Calculated properties

Experiment gives Na2Ca(CO3)2 (nyerereite, Cmc21) a density of 2.47 g/cm³. With r2SCAN, we obtain for Na2Ca(CO3)2 (space group P1, #1) a crystallographic density Dx of 2.57 g/cm3 and a cohesive energy of 5.43 eV/atom.
Calculations on W3P2Se6F6 (space group P321) with r2SCAN+rVV10 yield a crystallographic density Dx of 5.61 g/cm3, a formation energy with respect to competing phases of 52 meV atom⁻¹ and a cohesive energy of 4.64 eV/atom.